{"compound": "trigonal Ta2C", "space_group": "#164", "system": "tantalum vacancy migration, self-diffusion, μ limits set by elemental reference phases or by vacancy formation energy reaching zero, no competing compounds included", "method": "PBEsol on r²SCAN geometries", "remark": "the same calculation in r2SCAN missed its lab check; diffusion in real samples may be far faster", "activation energy for diffusion including vacancy formation in the tantalum-rich limit [eV]": 8.79, "activation energy for diffusion including vacancy formation in the carbon-rich limit [eV]": 7.79}